Calculated properties

| Compound | Symmetry | Theory | Remark | Density [g/cm³] |
|---|---|---|---|---|
| DyCo2In | Pmma | r²SCAN | - | 9.12 |
| cubic Fe₃PtO | #221 | r²SCAN | elastically unstable | 10.3 |
| tetragonal Mg₄AgAl | #97 | r²SCAN | elastically unstable | 3.12 |
| tetragonal Y₂IrGe₂ | #127 | r²SCAN | elastically unstable | 8.67 |
| monoclinic Sr₅Cr₃O₁₂F | #4 | r2SCAN+U | - | 4.19 |
| cubic UCu₄Au | #216 | r²SCAN | - | 12.6 |
| orthorhombic Y₃Co₂Si₇ | #65 | r²SCAN | - | 4.89 |
| BaPdZnAs2 | I-4m2 | r²SCAN | - | 6.85 |
| tetragonal La₅As₄O | #79 | r2SCAN+rVV10 | - | 6.13 |
| ScTiRhPt | F-43m | r²SCAN | elastically unstable | 10 |
| monoclinic Sr₄MgAu | #11 | r²SCAN | - | 3.90 |
| monoclinic AuTiF₆ | #12 | r2SCAN+U+rVV10 | elastically unstable | 5.50 |
| tetragonal YAuOSe | #129 | r²SCAN | - | 8.63 |
| rhombohedral SrBiF₆ | #166 | r2SCAN+rVV10 | - | 5.80 |
| cubic Ti₆IrAu | #200 | r²SCAN | - | 8.72 |
| Heusler Pd₂TiSn | #225 | r²SCAN | elastically unstable | 9.53 |
| Ba2Ni2Zn | R-3m | r2SCAN+rVV10 | elastically unstable | 5.39 |
| monoclinic V₃Cr₇ | #12 | r²SCAN | - | 6.68 |
| trigonal Bi₂ScO₆ | #150 | r²SCAN | - | 7.68 |
| trigonal Zr₃Co₈In | #156 | r²SCAN | - | 8.54 |
| monoclinic GaHfF₅ | #15 | r²SCAN | - | 4.68 |
| tetragonal Sr₂Ag₄AuGa₃ | #115 | r²SCAN | - | 7.58 |
| monoclinic Bi₂Ge₃S₆ | #12 | r²SCAN | - | 5.16 |
| tetragonal Sr₃BO₅ | #140 | r²SCAN | - | 4.96 |